Simulation summary

[r2SCAN] CuGe4Se3Te2 (I4mm), at 1 GPa: atomic volume = 22.8 Å^3/atom
[HSE06+D3] C7H8N4Te (P21), -2% biaxial strain in the (010) plane: atomic volume = 11.1 Å^3/atom
[r2SCAN] SrNiPb2 (Cmcm), at 4.5 GPa: atomic volume = 24.8 Å^3/atom
[PBEsol] AlW3 (Immm): atomic volume = 15.4 Å^3/atom
[HSE06] PbSi5Ge6 (P3m1), at 1.5 GPa: atomic volume = 22.4 Å^3/atom
[PBEsol] GdPtAl4Ge2 (R-3m): atomic volume = 19.3 Å^3/atom
[LDA] KBiSeTe (R3m): atomic volume = 31.9 Å^3/atom
[MACE-MPA-0 (machine-learned potential)] Co5Si (Cmmm): atomic volume = 10.7 Å^3/atom
[PBEsol] HfZrGa2 (I-4m2): atomic volume = 18.4 Å^3/atom
[PBEsol] GdCdAsO (P4/nmm), -2.4% biaxial strain in the (001) plane: atomic volume = 18.2 Å^3/atom
[optB88-vdW] BaSe2Mo2O11 (Cmc2_1), +0.75% biaxial strain in the (010) plane: atomic volume = 15.8 Å^3/atom
[r2SCAN] V3Mo4 (I4/mmm): atomic volume = 14.5 Å^3/atom
[PET-OMat-S (machine-learned potential)] Cd4SSe3 (Amm2): atomic volume = 28.9 Å^3/atom
[r2SCAN] AgRu2Al3In (Amm2), +1.2% biaxial strain in the (001) plane: atomic volume = 15.6 Å^3/atom
[HSE06+D3(BJ)] Al4Te2SeS (R3m): atomic volume = 25.6 Å^3/atom
[PBEsol+D3(BJ)] AuAlSe2 (R3m): atomic volume = 23.9 Å^3/atom